First-principles data

a free-standing (011) film of 16 cation layers cut from monoclinic (P21/c) ZrO2, bare by r²SCAN+rVV10 (remark: not checked against measurements; the k-mesh can miss a band edge) => average ionization potential of the two surfaces 6.30 eV, electron affinity χ (two-surface average) 2.13 eV, computed E_gap (counting any surface states) 4.17 eV
freestanding (101)-oriented Hf0.5Zr0.5O2 thin film 8 cation layers thick, cut from the ferroelectric orthorhombic Pca2_1 phase, spontaneous polarization along c, Hf/Zr/Hf/Zr plane sequence, 2 H2O/37 Å² adsorbed on each face, 1 H⁺/37 Å² shifted from the + face to the − face by r²SCAN+rVV10 (remark: the same calculation in HSE06 missed its lab check; sensitive to the arrangement of H; the k-mesh can miss a band edge) => E_vac − E_VBM(bulk) at the positive polar surface 6.78 eV, bulk-based ionization potential (IP) of the negative polar face 5.52 eV
free-standing (011) slab of monoclinic (P21/c) HfO2 with 8 cation layers, each face with 3 O exchanged for NH per 37 Å² by r²SCAN+rVV10 (remark: not checked against measurements; sensitive to the arrangement of H; the k-mesh can miss a band edge) => average ionization potential of the two surfaces 5.38 eV, electron affinity χ (two-surface average) 1.38 eV, computed E_gap (counting any surface states) 4.01 eV